Computed values

crystal & system & method & V–oxo Wiberg bond index & V–OH Wiberg bond index \\
\hline
neutral complex [VO(OH)$_{3}$] in water & T-4 geometry, singlet spin state & ωB97M-V/SMD//B3LYP-D4 with no outer waters & 2.01 & 0.94 \\